crystal, symmetry, system, functional, calculated band gap [eV]
FrCsTiCl6, F-43m, -, BEEF-vdW, 2.24
Sn5GeSi3C, Cm, "biaxially strained by -4.5% in the (001) plane, cell otherwise fixed", HSE12, 0.00